Compound & Symmetry & Method & Remark & Result \\
\hline
As1 Br1 Cd2 & R3m & PBE+D3(BJ) & - & theoretical density 5.112 g/cm^3; mean NN distance 2.643 Å; a-axis lattice constant 4.477 Å; lattice parameter c 21.31 Å; mean bond length between the Br site and its 3 nearest neighbours 2.889 Å \\
Cr4 N3 & I4/mmm & DFT (PBEsol) & doubtful & theoretical density 6.698 g/cm^3; mean NN distance 1.973 Å; a-axis lattice constant 3.975 Å; lattice parameter c 7.846 Å; average distance from the Cr site to its first coordination shell 1.986 Å \\
ScFe3O6 & R3 & DFT (PBE) & - & theoretical density 4.833 g/cm^3; mean NN distance 1.948 Å; a-axis lattice constant 5.121 Å; lattice parameter c 14.00 Å; mean bond length between the Sc site and its 6 nearest neighbours 2.126 Å \\
YRu2P2 & I4/mmm & DFT (PBE) & - & theoretical density 7.453 g/cm^3; mean NN distance 2.502 Å; a-axis lattice constant 4.049 Å; lattice parameter c 9.594 Å; mean bond length between the Y site and its 16 nearest neighbours 3.122 Å \\